[r²SCAN] Ta2Co3P [P63/mmc]: Vzz(Ta) = -16.1 ×10²¹ V/m², Ta quadrupolar asymmetry parameter ηQ = 0.00, magnitude of the Ta quadrupole coupling constant = 1230 MHz, highest pure quadrupole resonance frequency of tantalum = 264 MHz, Vzz(Co) = 1.12 ×10²¹ V/m², Co quadrupolar asymmetry parameter ηQ = 0.53
[r²SCAN] Ni2Li3H7 [I4/mmm, #139]: Vzz(Ni) = -0.99 ×10²¹ V/m², Ni quadrupolar asymmetry parameter ηQ = 0.03, magnitude of the Ni quadrupole coupling constant = 3.87 MHz, highest pure quadrupole resonance frequency of nickel = 1.93 MHz
[r²SCAN] Ir4Rh2Co3 [C2/m, #12]: Vzz(Rh) = -3.25 ×10²¹ V/m², Rh quadrupolar asymmetry parameter ηQ = 0.43
[r²SCAN] Al2ZnMg6 [P-62m, #189]: Vzz(Zn) = 3.21 ×10²¹ V/m², Zn quadrupolar asymmetry parameter ηQ = 0.00, magnitude of the Zn quadrupole coupling constant = 9.46 MHz, highest pure quadrupole resonance frequency of zinc = 2.84 MHz, Vzz(Al) = 2.11 ×10²¹ V/m², Al quadrupolar asymmetry parameter ηQ = 0.00
[r²SCAN] AlCuTi2 [P4/mmm, #123]: Vzz(Ti) = 1.78 ×10²¹ V/m², Ti quadrupolar asymmetry parameter ηQ = 0.09, magnitude of the Ti quadrupole coupling constant = 10.7 MHz, highest pure quadrupole resonance frequency of titanium = 2.28 MHz, Vzz(Cu) = -3.74 ×10²¹ V/m², Cu quadrupolar asymmetry parameter ηQ = 0.10
[r²SCAN] Al3Pt2RhZr3 [P-62m, #189]: Vzz(Zr) = 3.78 ×10²¹ V/m², Zr quadrupolar asymmetry parameter ηQ = 0.54, magnitude of the Zr quadrupole coupling constant = 16.1 MHz, highest pure quadrupole resonance frequency of zirconium = 4.60 MHz, Vzz(Rh) = 5.72 ×10²¹ V/m², Rh quadrupolar asymmetry parameter ηQ = 0.00
[r²SCAN] ordered Sc3In0.25Al0.75 [P4/mmm, #123]: Vzz(In) = 1.28 ×10²¹ V/m², In quadrupolar asymmetry parameter ηQ = 0.00, magnitude of the In quadrupole coupling constant = 24.0 MHz, highest pure quadrupole resonance frequency of indium = 4.00 MHz
[r²SCAN] Al2Ag3Sr3 [Pnma, #62]: Vzz(Al) = 0.88 ×10²¹ V/m², Al quadrupolar asymmetry parameter ηQ = 0.88, magnitude of the Al quadrupole coupling constant = 3.14 MHz, highest pure quadrupole resonance frequency of aluminum = 0.846 MHz